Calculations on LiAu2 (No. 164) (biaxial ε∥ = +1.2%, (0001) plane) with SevenNet-l3i5 (machine-learned potential) (remark: without LO-TO splitting) yield a highest Γ-point phonon frequency of 412 cm⁻¹. With r2SCAN, we obtain for InAl2Sb3 (No. 1) (under uniaxial strain of +4.5% in the [001] direction) an average electron effective mass of 0.16 m_0. Calculations on YLuO3 (No. 156) with PBEsol yield a D_calc of 8.147 g/cm3, a ⟨dNN⟩ of 2.223 Å, an a-axis length of 3.583 Å, a c lattice constant of 5.717 Å and an average distance from the Y site to its 7 nearest neighbors of 2.338 Å. With PET-OMat-S (machine-learned potential), we obtain for HfCoNiSi2 (No. 119) an enthalpy of formation of -0.7 eV per atom.